First-principles data

According to HSE06 on r2SCAN geometries, 1/3[-1-123](11-22) slip in ZnO (zinc(II) oxide) in P63mc, No. 186 (between atomic planes 1.04 Å apart) (remark: not checked against measurements) has a γus (normal relaxation only) of 1666 mJ/m².

According to HSE06 on r2SCAN geometries, slip along [100] on the (001) plane of GeO2 (germania) in P42/mnm, No. 136 (between atomic planes 1.44 Å apart) (remark: not checked against measurements; the crystal came apart on this path, so it's no barrier to slip) has an unstable stacking fault energy γ_usf with in-plane relaxation also allowed of 4649 mJ/m².

According to PBEsol on r2SCAN geometries, 1/3[1-100](0001) slip in GaAs (gallium(III) arsenide) in P63mc, No. 186 (in the glide set) (remark: not checked against measurements) has a γus (normal relaxation only) of 1277 mJ/m² and a generalized stacking fault energy (GSFE) at the end of the slip path, relaxed only normal to the fault plane of -29.3 mJ/m².

At the r2SCAN meta-GGA level, 1/3[-12-10](10-10) slip in InN (indium(III) nitride) in P63mc, No. 186 (between atomic planes 2.05 Å apart, with 10×10²⁰ free holes per cm³) (remark: not checked against measurements) shows a γus (normal relaxation only) of 1481 mJ/m², a position of the unstable stacking fault as a fraction of the slip vector (normal relaxation only) of 0.5 and a maximum restoring stress, relaxation along the plane normal only of 13.75 GPa.

According to r2SCAN meta-GGA, 1/2[1-10](111) slip in SiC (silicon carbide) in F-43m, No. 216 (in the shuffle set, under 3% compressive strain along the plane's normal, counting the work against that constant stress) (remark: not checked against measurements) has a γus (normal relaxation only) of 4310 mJ/m², a position of the unstable stacking fault as a fraction of the slip vector (normal relaxation only) of 0.5 and a maximum restoring stress, relaxation along the plane normal only of 45.74 GPa.

According to PBEsol on r2SCAN geometries, slip by [010] on (201) in Ag3Sn in Pmmn (between atomic planes 1.70 Å apart, axes b < c < a) (remark: not checked against measurements) has a γus (normal relaxation only) of 864 mJ/m².

At the RPBE on r2SCAN geometries level, slip along [100] on the (010) plane of NbP (niobium phosphide) in I41md, No. 109 (between atomic planes 1.67 Å apart) (remark: not checked against measurements) shows an unstable stacking fault energy γ_usf with in-plane relaxation also allowed of 2036 mJ/m².

At the r2SCAN meta-GGA level, 1/2[1-11](110) slip in Ta (tantalum metal) in Im-3m, No. 229 (under 2% compressive biaxial strain in the plane) (remark: not checked against measurements) shows a γus (normal relaxation only) of 742 mJ/m², a position of the unstable stacking fault as a fraction of the slip vector (normal relaxation only) of 0.5 and a maximum restoring stress, relaxation along the plane normal only of 8.44 GPa.